| compound | space group | system | theory | remark | E_vac − E_F [eV] |
|---|---|---|---|---|---|
| SrIr2Si2 | No. 129 | (100) surface, film thickness 8.3 Å | BLYP | - | 3.00 |
| La6NbO12 | No. 148 | (11-20) surface, film thickness 10.2 Å | r2SCAN+D3(BJ)-ATM | - | 4.15 |
| L12 ScRh3 | - | (111) surface, film thickness 6.7 Å | rVV10 | - | 4.70 |
| TaCu2Zn3 | No. 123 | (110) surface, film thickness 8.0 Å | DFT-LDA | - | 4.22 |
| Ti2W2C3 | No. 12 | (001) surface, film thickness 5.1 Å | SOGGA | - | 4.33 |
| ScPtGe | No. 62 | (001) surface, film thickness 11.1 Å | r2SCAN meta-GGA | - | 3.45 |
| Ta2Nb4CN5 | No. 12 | (100) surface, film thickness 5.6 Å | HSE06 hybrid DFT | - | 3.39 |
| Mn2Fe3Pt2Ni3 | No. 99 | (110) surface, film thickness 7.3 Å | DFT (PBEsol) | not the ground state | 4.79 |